Computed values

Crystal	Symmetry	System	Functional	Remark	Surface formation energy [J/m²]
ZrAgAl intermetallic	I4mm, No. 107	(100) facet, film thickness 10.6 Å	DFT (PBEsol)	-	1.9
β-PbO2	P42/mnm	(001) surface, 5.1 Å film	DFT (PBEsol)	-	1.4
Ag$_{2}$GeHgSe$_{4}$ (100)	I-42m, No. 121	film thickness 8.8 Å	r²SCAN+D3(BJ)	-	0.6
In$_{2}$SnO$_{5}$ (indium tin oxide)	Cmcm, No. 63	(001) facet, film thickness 15.7 Å	DFT (PBEsol)	-	1.1
ytterbium(II) bromide (010)	Pnnm, No. 58	film thickness 16.9 Å	DFT (PBEsol)	-	0.3
MgRuNiAl intermetallic	F-43m, No. 216	(110) facet, film thickness 4.2 Å	optB86b-vdW	doubtful: it includes the strain energy of another functional's geometry	1.9
Ba$_{2}$GaSe (barium gallium selenide)	Cmcm, No. 63	(001) facet, film thickness 9.0 Å	DFT (PBEsol)	-	0.6
CaCoNi$_{2}$Ga$_{4}$ intermetallic	R-3m, No. 166	(11-20) facet, film thickness 6.0 Å	MACE-MPA-0 (machine-learned potential)	-	1.1
ScGeSe	P4/nmm	(100) surface, 11.0 Å film	DFT (r2SCAN)	-	1.1
GaAl$_{2}$As$_{3}$ (gallium aluminum arsenide)	Pmn2$_{1}$, No. 31	(100) facet, film thickness 10.0 Å	PET-OMAD-S (machine-learned potential)	-	0.7
MgZr$_{2}$In intermetallic	I4/mmm, No. 139	(100) facet, film thickness 8.7 Å	DFT (PBEsol)	-	1.5
Ga$_{2}$In$_{2}$STe$_{3}$ (11-20)	R3m, No. 160	film thickness 10.4 Å	DFT (PBEsol)	-	0.3
Hg$_{2}$Se$_{4}$TeZn$_{3}$ (010)	R3m, No. 160	film thickness 4.2 Å	HSE03	doubtful: it includes the strain energy of another functional's geometry	0.2
YZn$_{2}$Ge$_{2}$ (yttrium zinc germanide)	Cmcm, No. 63	(001) facet, film thickness 4.0 Å	HISS	doubtful: it includes the strain energy of another functional's geometry	0.9
BrSbSr$_{2}$ (101)	I4$_{1}$/amd, No. 141	film thickness 11.6 Å	HSE12	doubtful: it includes the strain energy of another functional's geometry	0.4
Sc3AgIn2	P-3m1	(10-10) surface, 8.5 Å film	DFT (PBEsol)	-	1.3
Pt$_{2}$AgZn$_{2}$ intermetallic	P4/mbm, No. 127	(100) facet, film thickness 11.0 Å	PET-MAD-S 1.6 (machine-learned potential)	-	1.6
InGaTe$_{3}$ (indium gallium telluride)	C2, No. 5	(100) facet, film thickness 12.8 Å	MACE-MPA-0 (machine-learned potential)	-	0.2
Al$_{3}$CoCu$_{2}$Hf$_{2}$Zr (110)	Amm2, No. 38	film thickness 7.5 Å	r²SCAN+rVV10	doubtful: it includes the strain energy of another functional's geometry	2.6
SrBiBS4	C2/m	(110) surface, 11.2 Å film	PBEsol+D3(BJ)	doubtful: it includes the strain energy of another functional's geometry	0.6
Ti2TaNbC3	R3m	(11-20) surface, 7.7 Å film	hybrid DFT (HSE06)	doubtful: it includes the strain energy of another functional's geometry	3.4
Zr$_{2}$RuZn intermetallic	P4/mmm, No. 123	(110) facet, film thickness 11.5 Å	DFT (LDA)	doubtful: it includes the strain energy of another functional's geometry	1.9
IrCoCuAl	F-43m	(110) surface, 8.2 Å film	SevenNet-0 (machine-learned potential)	-	2.0
Hf$_{2}$TiN$_{2}$ (hafnium titanium nitride)	C2/m, No. 12	(001) facet, film thickness 5.6 Å	hybrid DFT (HSE06)	doubtful: it includes the strain energy of another functional's geometry	2.5